Calculated properties

| compound | space group | system | method | remark | formation energy [eV atom⁻¹] |
|---|---|---|---|---|---|
| In₅Ga₃Sb₄As₄ | R3m | - | PET-MAD-S 1.6 (machine-learned potential) | - | -0.27 |
| MgPt₂ | Fd3̄m | - | SCAN+rVV10 | - | -0.69 |
| Hf5Cr2N3 | R-3m | - | PET-OMat-S (machine-learned potential) | - | -0.92 |
| PtV₂SnS₈ | P2/m | - | optB86b-vdW | doubtful: it includes the strain energy of another functional's geometry | -0.67 |
| Mn₂GeBr₆ | P3̄1m | P3̄1m chemical order, 33% hetero-pairs | MACE-MPA-0 (machine-learned potential) | doubtful: it includes the strain energy of another functional's geometry | -0.89 |
| LaBiS | P4/nmm | - | vdW-DF-C09 | doubtful: it includes the strain energy of another functional's geometry | -1.68 |
| TlPbBr3 | R-3c | - | HSE06 | - | -1.01 |
| PbCdSn₂Te₄ | P2/m | - | LDA | - | -0.28 |